Calculated properties

| Crystal | Symmetry | Method | Result |
|---|---|---|---|
| CaPtIn2 | No. 63 | r2SCAN meta-GGA | mean atoms-in-molecules (AIM) charge on Ca 1.40 e; mean atoms-in-molecules (AIM) charge on Pt -1.59 e; mean atoms-in-molecules (AIM) charge on In 0.10 e |
| Pd5Cu2Ga | No. 55 | r2SCAN meta-GGA | mean atoms-in-molecules (AIM) charge on Pd -0.25 e; mean atoms-in-molecules (AIM) charge on Cu 0.27 e; mean atoms-in-molecules (AIM) charge on Ga 0.72 e |
| vanthoffite (Na6Mg(SO4)4) | - | r2SCAN meta-GGA | mean atoms-in-molecules (AIM) charge on Na 0.90 e; mean atoms-in-molecules (AIM) charge on Mg 1.80 e; mean atoms-in-molecules (AIM) charge on S 4.09 e; mean atoms-in-molecules (AIM) charge on O -1.47 e |
| Hf12In3Al | P4/mmm | r2SCAN meta-GGA | mean atoms-in-molecules (AIM) charge on Hf 0.40 e; mean atoms-in-molecules (AIM) charge on In -1.28 e; mean atoms-in-molecules (AIM) charge on Al -0.92 e |
| Cs3AuF6 | No. 128 | r2SCAN meta-GGA | mean atoms-in-molecules (AIM) charge on Cs 0.92 e; mean atoms-in-molecules (AIM) charge on Au 1.53 e; mean atoms-in-molecules (AIM) charge on F -0.71 e |
| Ba2SrPt4Sn3 | No. 115 | r2SCAN meta-GGA | mean atoms-in-molecules (AIM) charge on Ba 1.32 e; mean atoms-in-molecules (AIM) charge on Sr 1.29 e; mean atoms-in-molecules (AIM) charge on Pt -1.23 e; mean atoms-in-molecules (AIM) charge on Sn 0.34 e |
| Fe9Al15O32 | No. 5 | r2SCAN+U | mean atoms-in-molecules (AIM) charge on Fe 1.48 e; mean atoms-in-molecules (AIM) charge on Al 2.58 e; mean atoms-in-molecules (AIM) charge on O -1.63 e |
| Rb3K2CuSb2 | No. 166 | r2SCAN+rVV10 | mean atoms-in-molecules (AIM) charge on Rb 0.71 e; mean atoms-in-molecules (AIM) charge on K 0.72 e; mean atoms-in-molecules (AIM) charge on Cu -0.36 e; mean atoms-in-molecules (AIM) charge on Sb -1.59 e |
| Mn3Ni | No. 225 | r2SCAN meta-GGA | mean atoms-in-molecules (AIM) charge on Mn 0.26 e; mean atoms-in-molecules (AIM) charge on Ni -0.77 e |
| Au7Al2Sn2 | No. 2 | r2SCAN meta-GGA | mean atoms-in-molecules (AIM) charge on Au -0.77 e; mean atoms-in-molecules (AIM) charge on Al 1.94 e; mean atoms-in-molecules (AIM) charge on Sn 0.76 e |
| Mg6Pt5Zn | P2/m | r2SCAN meta-GGA | mean atoms-in-molecules (AIM) charge on Mg 1.61 e; mean atoms-in-molecules (AIM) charge on Pt -1.86 e; mean atoms-in-molecules (AIM) charge on Zn -0.36 e |
| Ag2Au6Ge | Cmmm | r2SCAN meta-GGA | mean atoms-in-molecules (AIM) charge on Ag 0.27 e; mean atoms-in-molecules (AIM) charge on Au -0.16 e; mean atoms-in-molecules (AIM) charge on Ge 0.39 e |
| La2PdAu | Amm2 | r2SCAN meta-GGA | mean atoms-in-molecules (AIM) charge on La 1.44 e; mean atoms-in-molecules (AIM) charge on Pd -1.37 e; mean atoms-in-molecules (AIM) charge on Au -1.51 e |
| Ni(SO4)2 | R3 | r2SCAN+U | mean atoms-in-molecules (AIM) charge on Ni 1.52 e; mean atoms-in-molecules (AIM) charge on S 4.10 e; mean atoms-in-molecules (AIM) charge on O -1.22 e |
| Cs2BaP2O7 | No. 14 | r2SCAN meta-GGA | mean atoms-in-molecules (AIM) charge on Cs 0.89 e; mean atoms-in-molecules (AIM) charge on Ba 1.70 e; mean atoms-in-molecules (AIM) charge on P 3.84 e; mean atoms-in-molecules (AIM) charge on O -1.59 e |
| CsBe2Br5 | No. 5 | r2SCAN+rVV10 | mean atoms-in-molecules (AIM) charge on Cs 0.86 e; mean atoms-in-molecules (AIM) charge on Be 1.69 e; mean atoms-in-molecules (AIM) charge on Br -0.85 e |
| MnRh5 | Amm2 | r2SCAN meta-GGA | mean atoms-in-molecules (AIM) charge on Mn 0.81 e; mean atoms-in-molecules (AIM) charge on Rh -0.16 e |
| Pd5Si | No. 12 | r2SCAN meta-GGA | mean atoms-in-molecules (AIM) charge on Pd -0.21 e; mean atoms-in-molecules (AIM) charge on Si 1.03 e |
| Gd2WO6 | No. 19 | r2SCAN meta-GGA | mean atoms-in-molecules (AIM) charge on Gd 2.22 e; mean atoms-in-molecules (AIM) charge on W 3.13 e; mean atoms-in-molecules (AIM) charge on O -1.26 e |
| Ta2Nb2In | No. 12 | r2SCAN meta-GGA | mean atoms-in-molecules (AIM) charge on Ta 0.06 e; mean atoms-in-molecules (AIM) charge on Nb 0.20 e; mean atoms-in-molecules (AIM) charge on In -0.53 e |
| Zr3Ag2 | No. 139 | r2SCAN meta-GGA | mean atoms-in-molecules (AIM) charge on Zr 0.85 e; mean atoms-in-molecules (AIM) charge on Ag -1.14 e |
| V5Ru6Ir | Immm | r2SCAN meta-GGA | mean atoms-in-molecules (AIM) charge on V 1.16 e; mean atoms-in-molecules (AIM) charge on Ru -0.82 e; mean atoms-in-molecules (AIM) charge on Ir -0.87 e |
| Fe2Rh3Cu | No. 123 | r2SCAN meta-GGA | mean atoms-in-molecules (AIM) charge on Fe 0.71 e; mean atoms-in-molecules (AIM) charge on Rh -0.52 e; mean atoms-in-molecules (AIM) charge on Cu 0.15 e |
| Ca2Sn2S5 | Cmc21 | r2SCAN+rVV10 | mean atoms-in-molecules (AIM) charge on Ca 1.54 e; mean atoms-in-molecules (AIM) charge on Sn 1.28 e; mean atoms-in-molecules (AIM) charge on S -1.13 e |